First-principles data

DFT (r2SCAN) predicts that CuC6N4H8 (#43) has a net moment of 0.00 μB/atom.
DFT (r2SCAN) predicts that Li2BaBi2 (#129) has an energy of formation of -0.83 eV/atom.
DFT (r2SCAN) predicts that Nb2CS (R3m) has a density of 7.00 g/cm³, a cohesive energy of 6.73 eV/atom and a states at Fermi level of 0.472 per eV per atom.
DFT (r2SCAN) gives ThOsPO (#129) an energy of formation of -2.14 eV/atom.
DFT-PBEsol gives La2AlSi (#38) an energy of formation of -0.58 eV/atom.
DFT (r2SCAN) gives UNi3B2 (#191) an energy of formation of -0.30 eV/atom.
GW (G₀W₀@r2SCAN) predicts that NaZnP (#129) has a calculated band gap of 1.98 eV.
DFT (r2SCAN) predicts that ScZr3Ni2 (#42) has a share of sunlight that a flat surface absorbs of 36 %, a plasmonic quality −ε1/ε2 at 633 nm of 0.33, a reflectance at 633 nm of 63 %, a transmittance of daylight through a film 10 nm thick of 22 %, a contrast of the reflectance between polarisations at 633 nm of 5 points and a mean ε2 of the transitions between bands from 800 to 2500 nm of 56.0.
r2SCAN with the coupling to phonons gives Li2AuGa2 (#166) a Sommerfeld coefficient γ in r2SCAN of 2.91 mJ/(mol K²).
r2SCAN+rVV10 predicts that α-quartz BeF2 (P3121) (remark: without LO-TO splitting) has a top optical phonon of 883 cm-1.
DFT (r2SCAN) predicts that LiYPt2As2 (P63/mmc) has an energy of formation of -0.99 eV/atom.
hybrid DFT (HSE06) predicts that Rb2InBrCl2 (#129) has a calculated least direct gap of 2.55 eV.